Simulation summary

According to r²SCAN+rVV10, a (010)-oriented surface of orthorhombic CsDyCdTe3 (space group Cmcm, no. 63) has a surface energy σ of 0.28 J m⁻².